{"compound": "the aqueous cleavage of the Si-O bond of Si(OH)3-OSiH3 (a cluster model of SiO2) by H3PO4", "system": "3 further explicit waters, etchant at 1 mol/L, associative path", "method": "ωB97M-V/SMD//B3LYP-D4", "remark": "this method missed its lab check", "electronic energy of the reactant complex relative to the isolated reactants [kJ/mol]": -47.6, "relative electronic energy of TS1 (Si–O bond forming, separated reactants = 0) [kJ/mol]": -20.7, "electronic energy of adduct IM1 with respect to the separated reactants [kJ/mol]": -26.1, "ΔE(TS2, H transfer) relative to separated reactants [kJ/mol]": -3.0, "electronic energy of the second reaction intermediate (adduct) measured from the reactants at infinite separation [kJ/mol]": -10.3, "relative electronic energy of TS3 (Si-O scission, separated reactants set to zero) [kJ/mol]": -4.4}
{"compound": "(001)-oriented SnF₄ surface", "system": "reaction Sn* + 4 F* + 3 Al(CH3)3(g) → Sn vacancy + SnF(CH3)3(g) + 3 AlF(CH3)2(g) at a top Sn atom (originally bonded to 6 F), surface area of 1.65 nm² per cell", "method": "HSE06-D3(BJ)//r2SCAN+rVV10", "remark": "r2SCAN+rVV10 missed its lab check on which materials etch", "energy of the overall reaction per atom removed [eV]": -0.39}
{"compound": "electron-attachment-induced NH₃ loss from gas-phase AlCl₂(NH₃) giving AlCl₂⁻", "method": "r2SCAN-D4//ωB97X-D3(BJ)", "remark": "not checked against measurements", "thermodynamic threshold energy at 0 K [eV]": -0.89}
{"compound": "the reaction TiI4* + AlCl2* → AlCl2I* + TiI3* on Al-terminated γ-TiAl(110)", "method": "rev-vdW-DF2", "remark": "this method missed its lab check; an adsorbed state has a lower form, perhaps behind a barrier; DFT didn't follow the whole path", "activation barrier with respect to the separately adsorbed reactants [eV]": 0.07}
{"compound": "Ru(0001)/a-SiO₂/Ru(0001) MIM structure with 1.1 added oxygen atoms per nm²", "system": "Si atom (bonded to 3 O at 1.62 to 1.67 Å and 1 Si at 2.49 Å; 1.3 Å from the defect's centre; 2.9 Å into the amorphous SiO2 from the electrode's outer plane) at an O vacancy (3.8 Å into the amorphous SiO2 from the electrode's outer plane) in a stack", "method": "r2SCAN ΔSCF", "remark": "atoms' shifts narrowly missed their lab check; one small model of the interface; the oxide's binding energies are probably too high", "Si 2p XPS peak position in binding energy (EF = 0, calibrated to one measured peak) [eV]": 101.52}
{"compound": "the reaction N(CH3)3* → CH3N(CH2)CH3* + H* on Ru(0001)", "method": "rev-vdW-DF2", "remark": "not checked against measurements", "ΔrE for separately adsorbed species [eV]": -0.40}
{"compound": "reaction CH₂FCl(g) + e⁻ → CH₂F⁻(g) + Cl(g)", "method": "CCSD(T)//ωB97X-D3(BJ)", "remark": "not checked against measurements", "thermodynamic threshold energy at 0 K [eV]": 3.37}
{"compound": "ZnGaInO₄", "space_group": "P2/m, no. 10", "system": "(Sn(Ga) + Fᵢ) complex, Ga and Zn ordered in rows, charge +1, spin 1/2, about Cs symmetry, nucleus: F with 2 Zn at 1.95 Å and 1 Sn at 2.07 Å, part of the defect, 2.29 Å from the atom with the most spin", "method": "DFT-HSE06", "Voronoi spin population of the atom [electrons]": 0.021, "s-orbital spin population in the atom's PAW sphere [electrons]": 0.001, "l = 1 component of the spin population in the atom's PAW sphere [electrons]": 0.019}
{"compound": "gaseous ClO", "system": "name: chlorine monoxide", "method": "binary-encounter-Bethe (BEB) theory on Hartree-Fock orbitals with an ωB97M-V threshold", "remark": "not checked against measurements", "electron kinetic energy at the ionisation cross-section peak (E_peak) [eV]": 86}
{"compound": "InAs (110) surface, no adsorbates", "system": "etch step HBr(g) → Br (on 1 In) + H (on 1 As) (HBr splitting its H-Br bond, starting over In and As), surface area of 1.57 nm² per cell", "method": "HSE06-D3(BJ)//r2SCAN+rVV10", "remark": "not checked against measurements", "binding energy of the reactant on the surface before reaction (negative if bound) [eV]": -0.45, "ΔE from the separated reactants to the product [eV]": -1.51}
{"compound": "TiCl₂(NCO)⁺ + Cl + 2e⁻ channel in electron ionization of gaseous TiCl₃(NCO)", "method": "B2GP-PLYP-D3(BJ)//ωB97X-D3(BJ)", "remark": "not checked against measurements", "thermodynamic threshold energy at 0 K [eV]": 12.54}
{"compound": "SiFI* on TiSi₂(131) (C54 phase, Si/Ti termination, cell with a < b < c)", "method": "r2SCAN+rVV10//rev-vdW-DF2", "remark": "the same calculation in rev-vdW-DF2 missed its lab check; some starts fell apart, so it may be short-lived", "formation energy w.r.t. HF(g) + SiH₄(g) + HI(g) + H₂(g) [eV]": -3.99}
{"compound": "amorphous indium gallium zinc oxide with an atomic ratio of In:Ga:Zn = 4:1:1", "system": "In atom (neighbours O at 2.08, 2.13, 2.13, 2.15 and 2.35 Å; nearest metal In at 3.19 Å; 2.75 Å from the defect) at an O vacancy (charge +2; the missing O was bonded to 2 In and 2 Zn; nearest metals In at 2.0 Å, Zn at 2.4 Å, In at 2.7 Å, Zn at 2.8 Å and In at 3.4 Å)", "method": "HSE06 ΔSCF on r2SCAN geometries", "remark": "not checked against measurements; a learned potential made the glass; includes a lasting rearrangement of the glass; without the cell's charged background, about 0.2 eV higher per unit of positive charge", "ΔBE(In 3d) relative to the In mean in the defect-free film [eV]": 0.59}
{"compound": "wurtzite ZnO with Mg on 16.7% of the cation sites", "system": "stress-free, one quasi-random Zn40Mg8O48 cell", "method": "DFT (LDA)", "remark": "the same calculation in r2SCAN+rVV10 missed its lab check", "optical dielectric constant normal to the c-axis": 4.42, "ε∞,∥": 4.51}
{"compound": "elementary step CH₃CC* → CH₂CC* + H* at the Ni/Si-terminated (111) surface of NiSi", "method": "harmonic transition-state theory on RPBE//rev-vdW-DF2", "log10 of the rate constant of the forward reaction in s⁻¹ at 200 °C": 5.3, "log10 of the rate constant of the forward reaction in s⁻¹ at 300 °C": 6.6, "log10 of the rate constant of the forward reaction in s⁻¹ at 400 °C": 7.6, "log10 kb (s⁻¹ per site, unit coverages) at 300 °C": 5.5}
{"compound": "Sc-substituted polar orthorhombic ZrO₂ with Sc on 18.8% of cation sites and 4.69% of the O sites vacant to compensate it", "system": "σ = 0, single SQS configuration, Zr₂₆Sc₆O₆₁", "method": "HSE06 on r2SCAN+rVV10 geometries", "remark": "not checked against measurements; a more distorted form of the stress-free polar phase is lower", "computed bandgap (counting any defect levels) [eV]": 4.98}
{"compound": "AlRu", "space_group": "Pm-3m, no. 221", "system": "point defect Hᵢ, lowest-energy site, H coordinated by 2 Ru and 2 Al, relative to gas-phase H₂", "method": "RPBE on rescaled r2SCAN geometries", "remark": "not checked against measurements", "solution energy without ZPE correction [eV]": 0.50, "solution energy including r2SCAN zero-point energy [eV]": 0.61}
{"compound": "α-cristobalite SiO₂ cut along the (101) plane and hydroxylated to 4.9 Q³ Si–OH groups per nm²", "system": "etch step (*O)GeF3 + H2O(g) → *OH + GeF3(OH)(g) (H2O breaking the last Ge-O back bond; once the site has reacted with 2 HF; Ge in place of the reacting Si atom; the site also has a dative bond to *OH), simulation cell of 1.63 nm²", "method": "HSE06-D3(BJ)//r2SCAN+rVV10", "computed pre-reaction bandgap of the thin slab with surface states [eV]": 6.71, "vacuum-referenced highest occupied eigenvalue of the slab prior to the step [eV]": -8.94, "slab LUMO energy vs. vacuum before the reaction step [eV]": -2.24, "computed thin-slab band gap including surface states after the reaction step and removal of any gaseous product [eV]": 7.60, "E_HOMO of the reacted slab (E_vac = 0, any gas product removed) [eV]": -9.07, "bottom of the slab's unoccupied states relative to vacuum at the end of the step, with any evolved gas removed [eV]": -1.47}
{"compound": "the gas-phase reaction Ga(iPr-amd)3 → Ga(iPr-amd)2 + iPr-amd", "system": "iPr-amd: N,N'-diisopropylacetamidinato", "method": "a collision-limit estimate on PBE0-D3(BJ)", "remark": "not checked against measurements", "log10(k∞,max/s⁻¹) at 200 °C": -15.3, "log10(k∞,max/s⁻¹) at 300 °C": -8.7, "log10(k∞,max/s⁻¹) at 400 °C": -4.1}
{"compound": "interstitial H near the interface of Si₃N₄ on the polar faces of GaN", "system": "in a-Si₃N₄, 2.5 Å from the Si₃N₄/GaN(000-1) interface (N face, interface 2), bound to 1 N for q = +1 and 1 Si for q = -1", "method": "HISS", "remark": "one site in one model; one charge is only metastable; the H stays a proton, with its electrons on the stack's own atoms; the same calculation in HSE06 missed its lab check", "+1/0 CTL relative to the GaN VBM [eV]": 4.47}
{"compound": "tetragonal TiPbO₃", "space_group": "P4mm, no. 99", "system": "point defect Hᵢ", "method": "r2SCAN with HSE06 band edges", "remark": "a lower state may be missing; the host's gap is unsure", "(1+/1-) charge transition level above the VBM [eV]": 2.72, "(1+/1-) charge transition level below the CBM [eV]": 0.34}
{"compound": "WO₂(CH₃)Cl* → WO₂Cl* + CH₃* on W(110)", "method": "optB88-vdW//rev-vdW-DF2", "remark": "the same calculation in rev-vdW-DF2 missed its lab check; an earlier saddle may be higher; the saddle is mainly another motion than the bond's breaking", "barrier height from the adsorbed reactant to the transition state [eV]": 0.49}
{"compound": "clean Cu(111) single-crystal surface", "system": "ordered monolayer of the thiol C12H23F3S (R-SH → RS* + ½ H2, R = 12,12,12-trifluorododecyl)", "method": "r2SCAN+rVV10 on rev-vdW-DF2 geometries", "remark": "this kind of calculation missed its lab check; without the metal adatoms that real thiolates bind", "most stable coverage by energy per molecule (among 3.04, 3.64 and 4.55) [molecules/nm²]": 3.04}
{"compound": "SiH₃(NiPr₂) on hydroxylated bixbyite Y₂O₃(111) with 3.1 bridging OH per nm²", "system": "coverage 0.52 × 10¹⁴ cm⁻², molecular state", "method": "RPBE-D3//r2SCAN+rVV10", "remark": "not checked against measurements", "adsorbate binding energy Eb (more negative = stronger binding) [eV]": -1.02}